Simulation summary

Task: estimate the DFT (PBE) result for intermetallic HfCd2 (P63/mmc, no. 194) (+1% biaxial strain in the (0001) plane).
Answer: density of states within about 0.4 eV of the Fermi energy 0.964 states/eV per atom, E_strain 2.518 meV per atom and average in-plane normal stress (+ tensile, − compressive) 1.559 GPa

Q: What does DFT-LDA give for the lead mercury telluride PbHgTe2 (R-3m, no. 166) (at 1 GPa)?
A: The mean atomic volume is 28.6 Å^3/atom.

Task: estimate the DFT (PBEsol) result for the lanthanum yttrium oxide LaY3O6 (R3, no. 146) (+1.2% biaxial strain in the (0001) plane).
Answer: calculated band gap 4.04 eV

Q: What does r2SCAN+D3(BJ) give for GaBNAs (P-6m2, no. 187) (at 1.5 GPa)?
A: The volumetric strain is -6.401 %.

Task: estimate the DFT (PBE) result for ordered Sc0.5Ga0.5N (P3m1, no. 156) (at 5 GPa).
Answer: average electron effective mass 0.21 m₀

Q: What does DFT (PBEsol) give for AgBSi (P63/mmc)?
A: The density of states within about 0.2 eV of the Fermi energy is 0.145 states/eV per atom.

Task: estimate the HSE06@PBE result for ordered WS1.5Se0.5 (Pmm2, no. 25).
Answer: calculated band gap 1.31 eV

Task: estimate the DFT (PBEsol) result for GePb3C3Sn (Pm) (+1% biaxial strain in the (100) plane).
Answer: density of states within about 0.2 eV of the Fermi energy 0.181 states/eV per atom, E_strain 1.877 meV per atom and average in-plane normal stress (+ tensile, − compressive) 1.555 GPa

Task: estimate the PBE+D3(BJ) result for MoReS2Te2 (P3m1) (+1.5% biaxial strain in the (0001) plane).
Answer: density of states within about 0.4 eV of the Fermi energy 0.494 states/eV per atom, E_strain 4.230 meV per atom and average in-plane normal stress (+ tensile, − compressive) 2.199 GPa

Task: estimate the SevenNet-l3i5 (machine-learned potential) result for the barium strontium titanium oxide Ba2SrTi3O9 (Amm2, no. 38).
Answer: mean atomic volume 13.1 Å^3/atom

Q: What does AM05 give for the manganese iron indium oxide MnFeIn4O8 (F-43m, no. 216) (+2% biaxial strain in the (001) plane) (remark: not the ground state; doubtful)?
A: The density of states within about 0.4 eV of the Fermi energy is 0.244 states/eV per atom and the spin polarization near the Fermi level is -90.06 %.

Task: estimate the PBE+D3(BJ) result for InOBr (Pmmn, no. 59).
Answer: minimum optical phonon frequency ω_min at the Γ point (imaginary modes negative) 49.51 cm^-1, ⟨ε_∞⟩ 4.205 and directionally averaged long-wavelength refractive index 2.050